Computed values

Formula	System	Theory	Remark	O 1s binding energy shift without final-state effects, relative to the O average in the defect-free film [eV]	Initial-state chemical shift of the O 1s XPS binding energy from the same atom's defect-free value [eV]
amorphous InGaZnO4	O atom (bonded to 2 In and 1 Ga; 2.87 Å from the defect) at an O vacancy holding one H (charge +1; as H on metal; the missing O was bonded to 2 In and 1 Ga; nearest metals Ga at 1.9 Å, In at 2.1 Å, In at 2.7 Å, In at 3.5 Å and In at 3.6 Å)	DFT (r2SCAN)	not checked against measurements; a learned potential made the glass; without the cell's charged background, about 0.2 eV higher per unit of positive charge; with the core hole its sign may differ	-0.14	0.01